[r2SCAN meta-GGA] CuRu3 (space group Pm-3m) (remark: doubtful: it includes the strain energy of another functional's geometry): energy of mixing from Cu and Ru in the Fm-3m structure = 245.2 meV/atom
[DFT (PBEsol)] HfZr3O8 (space group P-4m2), La substituting for Zr (site 1 of 2), 16.7% La: lattice constant a = 3.625 Å, lattice constant c = 10.53 Å, mean distance from the doped site to its 4 nearest neighbours = 2.339 Å, change in volume per atom = 4.598 %
[GFN1-xTB (tight binding)] Si2GeC (space group P-4m2): elastic Debye temperature = 560.9 K
[DFT (PBEsol)] Ni2AgSn (space group Fm-3m), (110) surface, 4.3 Å film: theoretical band gap = 0.00 eV
[DFT (PBE)] NiAg3(111) surface (space group Pm-3m), 4.5 Å film (remark: doubtful): density of states within about 0.2 eV of the Fermi level = 0.666 states/eV per atom
[DFT (PBE)] ZrNiSi2(010) surface (space group Pmn21), 11.4 Å film: density of states within about 0.2 eV of the Fermi level = 0.503 states/eV per atom
[CHGNet 0.3.0 (machine-learned potential)] Ca3NiTiO6 (space group R-3c): volume = 12.2 Å³ per atom
[HSE03] Li4NI (space group R-3m), neutral H_{i}, 24-atom cell (remark: doubtful): theoretical widest gap near the Fermi level = 2.274 eV, net spin moment of the cell = 0.000 μB, largest spin moment on one atom = 0.000 μB
[PET-MAD-S 1.6 (machine-learned potential)] Pt2In3Ga (space group P-4m2), neutral Ga interstitial, 24-atom cell, from the pure elements: formation energy = 1.19 eV
[DFT (PBEsol)] SrZn2Si2 (space group Imm2): lowest optical phonon at the zone centre (negative if imaginary) = 55.14 cm⁻¹
[PET-OMAD-S (machine-learned potential)] HfTaNbC3 (space group Imm2): lowest optical phonon at the zone centre (negative if imaginary) = 130.4 cm⁻¹
[DFT (PBEsol)] Na3AgSb4Se7S (space group Cm): mean distance from Ag to its 6 nearest neighbours = 2.911 Å, mean distance from Na to its 6 nearest neighbours = 2.951 Å